| formula | space group | system | method | remark | result |
|---|---|---|---|---|---|
| beta-silicon nitride | - | C_Si–Hf_Si pair, spin state with total moment 1 μB for defect charge +1 and 0 μB for defect charge 0, metastable form of the defect at charge 0 | DD-r²SCAN | such values missed their lab check | relaxation energy (charge +1, from the geometry of charge 0) 0.99 eV; Huang Rhys factor (charge +1, from the geometry of charge 0) 21; effective phonon energy (charge +1, along the +1/0 configuration coordinate) 40 meV; relaxation energy (charge 0, from the geometry of charge +1) 1.06 eV; Huang Rhys factor (charge 0, from the geometry of charge +1) 22; effective phonon energy (charge 0, along the +1/0 configuration coordinate) 43 meV |
| monoclinic ZrO2 | P21/c | C on O's site, on the O site with 4 Zr neighbours at a mean 2.21 Å, net spin 1 μB at charge +1 and 0 μB at charge 0, in a metastable form at charge +1 | DD-r²SCAN | one charge is never the lowest (negative U); such values missed their lab check | relaxation energy (charge +1, from the geometry of charge 0) 1.23 eV; Huang Rhys factor (charge +1, from the geometry of charge 0) 33; effective phonon energy (charge +1, along the +1/0 configuration coordinate) 33 meV; relaxation energy (charge 0, from the geometry of charge +1) 1.17 eV; Huang Rhys factor (charge 0, from the geometry of charge +1) 30; effective phonon energy (charge 0, along the +1/0 configuration coordinate) 33 meV |
| indium phosphide | - | P_i, M_tot = 0 μ_B at q = +1, M_tot = 1 μ_B at q = 0 | HSE | such values missed their lab check | relaxation energy (charge +1, from the geometry of charge 0) 0.80 eV |
| α-alumina | No. 167 | Cu_Al, M_tot = 1 μ_B at q = +1, M_tot = 2 μ_B at q = 0 | HSE | from an extrapolated curve; such values missed their lab check | relaxation energy (charge +1, from the geometry of charge 0) 0.81 eV; Huang Rhys factor (charge +1, from the geometry of charge 0) 11 |